Simulation summary

compound & symmetry & case & method & result \\
\hline
Al$_{2}$NiRu & P4/mmm, tetragonal & - & GAM & calculated energy band gap 0.00 eV \\
Cu3NbS4 & P-43m & on the lattice of Cu3VS4 & optB88-vdW & average electron effective mass 1.20 m₀ \\